r2SCAN run on amorphous In-Ga-Zn oxide (In:Ga:Zn = 2:2:1), O atom (bonded to 2 In and 1 Ga at 1.81 to 2.12 Å), defect-free, quenched sample 1 (remark: such values missed their lab check; a learned potential made the glass) finished: quadrupole coupling C_Q of ¹⁷O = 6.56 MHz, field-gradient asymmetry η = 0.26
ωB97M-V/SMD//B3LYP-D4 run on Si–C scission (cluster: Si(CH3)2(OH)-CH3, model for: low-k SiCOH, etchant: aq. F⁻), 3 further explicit waters, etchant at 1 mol/L, direct path with no adduct (remark: this method missed its lab check) finished: Gibbs energy of the reactant complex relative to the separated reactants (25 °C) = 26.9 kJ/mol, Gibbs energy of the transition state relative to the separated reactants (Si-F forms, Si-C breaks and H transfer, 25 °C) = 171.4 kJ/mol, Gibbs energy of the product complex relative to the separated reactants (25 °C) = -59.2 kJ/mol
r2SCAN+rVV10 run on amorphous SiO2 surface with OH at an areal density of 4.1 nm⁻², S atom (in a molecule with no bond to the surface; bonded to H and C; accepting an H bond from O, donating an H bond to O) of intact adsorbed PhSH, coverage 0.69 per nm² (remark: one small patch, and a learned potential made the glass; the surface is metastable, as it has a lower form) finished: bond length S-H = 1.35 Å, bond length S-C = 1.77 Å, hydrogen-bond length from H to its acceptor (accepted from O) = 2.16 Å, hydrogen-bond length from H to its acceptor (donated to O) = 2.22 Å, height above the adsorbate-free surface's top heavy atom = 0.9 Å
LAK on r2SCAN geometries run on amorphous In-Ga-Zn oxide (In:Ga:Zn = 1:2:1), O atom (neighbours Ga at 1.86 Å (which has 5 O), In at 2.24 Å (5 O), In at 2.26 Å (5 O), In at 2.36 Å (6 O); 2.53 Å from the defect) at an O vacancy holding one H (charge +1; as H on metal; the missing O was bonded to 1 In and 2 Ga; nearest metals Ga at 1.9 Å, In at 2.0 Å, Ga at 2.9 Å, In at 3.1 Å and Zn at 3.3 Å) (remark: such values missed their lab check; a learned potential made the glass; includes a lasting rearrangement of the glass) finished: quadrupole coupling C_Q of ¹⁷O = 1.83 MHz, field-gradient asymmetry η = 0.55
ωB97M-V//ωB97X-D3(BJ) run on vapor-phase Fe(CO)3 splitting into neutral Fe(CO)2 and CO fragments (remark: not checked against measurements) finished: bond dissociation energy at 0 K = 1.13 eV
ωB97M-V/SMD//B3LYP-D4 run on the aqueous oxidation of the Si-Si bond of Si(OH)3-SiH3 (a cluster model of silicon) by H2O2 with H3O⁺, 3 further explicit waters, etchant at 1 mol/L, its parts already together, multistep oxidation (remark: this method missed its lab check) finished: gas-phase electronic part of the Gibbs energy barrier at 25 °C = -22.8 kJ/mol, continuum solvation part of the Gibbs energy barrier at 25 °C = 60.4 kJ/mol, zero-point part of the Gibbs energy barrier at 25 °C = 0.9 kJ/mol, thermal enthalpy part of the Gibbs energy barrier at 25 °C = -2.9 kJ/mol, entropic (-TΔS) part of the Gibbs energy barrier at 25 °C = 57.5 kJ/mol
CCSD(T)//ωB97X-D3(BJ) run on gas-phase EI fragmentation pathway CH2I2 + e⁻ → CH2I + I⁺ + 2e⁻ finished: thermochemical threshold energy at 0 K = 12.36 eV
transition-state theory with Eckart tunneling on PW6B95-D3(BJ)//ωB97X-D3(BJ) run on homogeneous gas reaction SnCl4 + SiF2 → Sn(SiClF2)Cl3 (bond insertion) (remark: the same calculation in ωB97M-V missed its lab check on rates; may be far slower at low pressure) finished: log10 of the rate constant in cm³ molecule⁻¹ s⁻¹ (100 °C, high-pressure limit) = -15.1, log10 of the rate constant in cm³ molecule⁻¹ s⁻¹ (200 °C, high-pressure limit) = -14.9, log10 of the rate constant in cm³ molecule⁻¹ s⁻¹ (300 °C, high-pressure limit) = -14.7, log10 of the rate constant in cm³ molecule⁻¹ s⁻¹ (400 °C, high-pressure limit) = -14.6
r2SCAN+rVV10 run on amorphous SiO2 containing one OH for every six silicon atoms (simulated as Si36O75H6), reaction Si-O + HCl → Si-Cl + H-O of one molecule with one Si-O bond, at one 1.61 Å bond picked for a low product, with the attacked Si bonded to 4 O, and the leaving O to 2 Si at an angle of 141° to the bond (remark: this method missed its lab check on reaction energies; the glass is a bond-switching model) finished: free energy of reaction (each gas at 1 bar, 25 °C) = 0.33 eV, free energy of reaction (each gas at 1 bar, 400 °C) = 0.91 eV, free energy of reaction (each gas at 1 bar, 900 °C) = 1.64 eV
transition-state theory on r2SCAN+rVV10 run on bare W(110) slab, MoOCl4 adsorbed on a full inhibitor layer of trimethoxy(propyl)silane (bound by Si(nPr)(OMe)3 → SiC5H13O2* + CH2O* + ½ H2; 2.0 per nm²), 1.48 nm² cell (remark: not checked against measurements; each molecule is taken to wait as the bound ion; the adsorbed precursor is ionized, so this holds only at about one per cell; with estimated vibrations) finished: Arrhenius activation energy of molecular desorption (400 °C) = 2.71 eV, log10 of the prefactor of molecular desorption in s⁻¹ (400 °C) = 16.6, log10 of the rate constant of molecular desorption in s⁻¹ (250 °C) = -9.6, log10 of the rate constant of molecular desorption in s⁻¹ (400 °C) = -3.7, log10 of the rate constant of molecular desorption in s⁻¹ (550 °C) = 0.0
PBEsol run on Sn_3 cluster on graphene, unreacted with the surface (remark: the same calculation in r2SCAN+rVV10 missed its lab check; the heaped form may be barely stable, or a saddle) finished: energy of the heaped or upright form less the flat-lying form = 0.02 eV
RPBE//r2SCAN+rVV10 run on hydroxylated anatase TiO2(001), with 4.7 terminal OH per nm², reaction O-Ti(OiPr)3* + H2O → O-Ti(OH)(OiPr)2* + iPrOH (co-reactant's ligand exchange; following O-H* + Ti(OiPr)4 → O-Ti(OiPr)3* + iPrOH; the grafted Ti is bonded to one O and one OH of the surface), 1.28 nm² cell (remark: not checked against measurements; other bonds change too) finished: reaction energy (from the separated reactants to the separated products) = -0.42 eV, reaction energy (from the separated reactants to the adsorbed products, before desorption) = 0.09 eV, desorption energy of the gaseous product = -0.51 eV
B3LYP-D4/C-PCM run on third transition state in the aqueous oxidation of the Ge-Si bond of Ge(SiH3)(OH)2-SiH3 (a cluster model of SiGe) by peracetic acid, 3 further explicit waters, etchant at 1 mol/L, multistep oxidation; at this point: Ge-O forms, Ge-Si breaks, O-O breaks and 2 H transfers finished: Ge-Si distance (bond to the leaving group) = 2.561 Å, magnitude of the imaginary frequency = 163 cm-1, Ge-O distance (forming bond) = 2.757 Å, angle between the forming bond and the bond to the leaving group = 40 degrees
HSE06 ΔSCF on r2SCAN+rVV10 geometries run on bare amorphous InGaZnO4, C atom (bonded to 3 H and C) of intact adsorbed EtSH, coverage 0.86 per nm² (remark: not checked against measurements; one small patch, and a learned potential made the glass; at best metastable, as a reacted form is lower) finished: core-level C 1s binding-energy shift (relative to C bonded to 3 H and C in gaseous EtSH) = -0.32 eV
optB88-vdW//rev-vdW-DF2 run on the reaction Al(CH3)3F* + RhF5* → Al(CH3)2F* + Rh(CH3)F5* on Rh(111) (remark: the same calculation in rev-vdW-DF2 missed its lab check; a bond is so stretched that an adsorbate may be little more than its pieces; a pose with a barely broken bond is lower; only an estimate, as no saddle converged; further bonds break past the saddle) finished: activation barrier from the separately adsorbed reactants = 0.69 eV
r2SCAN+rVV10 run on free-standing (101) slab of polar orthorhombic (Pca21) HfO2 with 8 cation layers, polar axis c, with 3 × (O added as a peroxide) on each face per 36 Å² cell (remark: not checked against measurements; it may have no barrier to the lower form; only metastable; the k-mesh can miss a band edge) finished: electron affinity (from the bulk band edge, polarization's positive face) = 1.64 eV, electron affinity (from the bulk band edge, polarization's negative face) = 4.51 eV
r2SCAN+rVV10 run on hydroxylated alpha-Al2O3 (0001) surface with 15.3 bridging OH groups per square nanometre, reaction O-H* + Hf(OMe)4 → O-Hf(OMe)3* + MeOH (first ligand exchange), 1.37 nm² cell (remark: this method missed its lab check on barriers) finished: activation barrier (from the adsorbed state) = 0.35 eV, transition-state energy (relative to the separated reactants) = -1.70 eV, reverse barrier (from the adsorbed products) = 0.63 eV, overall barrier (largest rise from any state to a later one, desorption included) = 0.80 eV
PBEsol + Boltzmann transport run on Si-terminated fluorite NiSi2(111) with one surface Ni vacancy per cell, cut with its top layer 0.78 Å above the next (Ni) layer, 151 Å² surface cell (remark: the same calculation in r2SCAN missed its lab check on pure metals) finished: diffuseness 1 - p of electron scattering (share of drift momentum lost, 0 if specular) = 0.571, added resistivity times thickness per surface of a thick film = 16.17 μΩ cm nm, diffuse-scattering cross-section per defect = 11.0 Å², rise in resistivity times thickness over the clean surface's, scaled to one defect per nm² = 3.12 μΩ cm nm
ωB97M-V/SMD//B3LYP-D4 run on Si–C scission (cluster: Si(CH3)3-CH3, model for: low-k SiCOH, etchant: aq. F⁻), 3 further explicit waters, etchant at 1 mol/L, direct path with no adduct (remark: this method missed its lab check; B3LYP-D4 and ωB97M-V disagree, so the saddle may be misplaced) finished: Gibbs energy barrier at 25 °C (largest rise from the reactants or any minimum reached first) = 193.7 kJ/mol, log10 of the Eyring rate per bond in s⁻¹ (25 °C, 1 mol/L of etchant) = -21.1, log10 of the second-order Eyring rate constant per bond in L mol⁻¹ s⁻¹ (25 °C, dilute limit) = -21.1
r2SCAN+rVV10 run on bare Ru(0001) slab, reaction TiBr4 → TiBr3* + Br*, 1.01 nm² cell (remark: other bonds change too) finished: Bader charge of the reacting Ti atom at the transition state = 1.48 e, Bader charge of the reacting Br atom at the transition state = -0.46 e
transition-state theory on ωB97M-V//r2SCAN+rVV10 run on hydroxylated monoclinic ZrO2(-111), with 4.5 bridging OH per nm², reaction C6H11* + H2 → C6H12 + H* at a full inhibitor layer of 3-hexyne (bound by hexyne + H* → C6H11*; 3.0 per nm²), 1.33 nm² cell, gas at 10 Pa (remark: r2SCAN+rVV10 missed its lab check on layers' densities and losses; the adsorbed and transition states count from slightly different forms of the surface; the reference surface relaxed to a lower form; with estimated vibrations) finished: log10 of the rate constant of the reaction from the adsorbed state in s⁻¹ (250 °C) = -16.7
CCSD(T)//ωB97X-D3(BJ) run on Mo(OH)⁻ + F dissociation channel of electron attachment to an isolated MoF(OH) molecule (remark: not checked against measurements) finished: thermochemical threshold energy at 0 K = 4.61 eV
scalar-relativistic MP2 run on an isolated pair of neutral P and As atoms, lowest electronic state found, classical scattering by the repulsive part of the potential, by centre-of-mass energy (remark: not checked against measurements) finished: momentum-transfer cross section (at 100 eV) = 3.41 Å², momentum-transfer cross section (at 300 eV) = 1.96 Å², momentum-transfer cross section (at 1000 eV) = 1.00 Å², momentum-transfer cross section (at 3000 eV) = 0.468 Å²
r2SCAN+rVV10//rev-vdW-DF2 run on TiCl2 adsorbed on Si-terminated C54-TiSi2(111) (remark: the same calculation in rev-vdW-DF2 missed its lab check; some starts fell apart, so it may be short-lived) finished: formation energy (against Ti(s), HCl(g) and H2(g)) = -3.73 eV
rev-vdW-DF2//r2SCAN+rVV10 run on Cu(111) surface carrying 18.2 adsorbed chlorine atoms per nm², with no termination before adsorption, reaction Cl(g) → Cl(surface), 0.66 nm² cell (remark: r2SCAN+rVV10 missed its lab check; a rebuilt layer, which a real surface needn't reach; r2SCAN+rVV10's magnetism here may be an artefact) finished: mean reaction energy (from zero up to this coverage) = -2.72 eV
r2SCAN+rVV10//rev-vdW-DF2 run on TiNCl3 adsorbed on N/Ti-terminated TiN(100) (remark: the same calculation in rev-vdW-DF2 missed its lab check) finished: formation energy (against Ti(s), HCl(g), NH3(g) and H2(g)) = -7.34 eV
PBE0-D3(BJ)//ωB97X-D3(BJ) run on dissociative electron ionisation of an isolated SbFBr molecule into SbF⁺, atomic bromine and 2 outgoing electrons (remark: not checked against measurements) finished: thermochemical threshold energy at 0 K = 11.52 eV
ωB97M-V//ωB97X-D3(BJ) run on gas-phase dissociation SnHEt⁻ → SnH + C2H5⁻ (remark: not checked against measurements) finished: dissociation energy at 0 K = 3.30 eV
r2SCAN+rVV10 run on C_N at the 180° domain wall parallel to (10-10) in hexagonal wurtzite AlN, the zigzag inversion boundary IDB*, at +2% biaxial strain across the polar axis, charge -1, one defect per 93 Å² of wall, wall moving held flat (remark: not checked against measurements) finished: barrier for the same area of wall without the defect = 2.525 eV
r2SCAN+rVV10 run on amorphous SiOCN with 11% H (modelled as Si40O40N18C10H14), reaction Si-N + HF → Si-F + H-N of one molecule with one Si-N bond, at one 1.73 Å bond picked for a low transition state, with the attacked Si bonded to 2 O, 1 N and 1 C, and the leaving N to 3 Si at angles of 107° and 135° to the bond, with the molecule beside it, before it reacts (remark: the glass is a bond-switching model) finished: Bader charge of the attacked Si = 3.08 e, Bader charge of the leaving N = -2.30 e, Bader charge of the molecule's F = -0.80 e, Bader charge of the transferred H = 0.72 e
PBEsol run on charge-compensated Ba-doped tetragonal HfO2 (P42/nmc) with Ba on 6.25% of cation sites and vacancies on 3.12% of O sites, clamped to the polar phase's (001) plane at +2% biaxial strain, in its own lowest orientation, one quasi-random Hf30Ba2O62 cell (remark: not checked against measurements; the tetragonal cell is distorted, and is tetragonal only on average) finished: calculated band gap (counting any defect levels) = 4.16 eV
scalar-relativistic r2SCAN run on two-atom system of uncharged H and N in free space, lowest electronic state found finished: highest occupied orbital energy (0.05 Å apart) = -8.50 eV, highest occupied orbital energy (0.07 Å apart) = -8.94 eV, highest occupied orbital energy (0.1 Å apart) = -9.67 eV, highest occupied orbital energy (0.125 Å apart) = -10.19 eV, highest occupied orbital energy (0.15 Å apart) = -10.51 eV, highest occupied orbital energy (0.2 Å apart) = -10.19 eV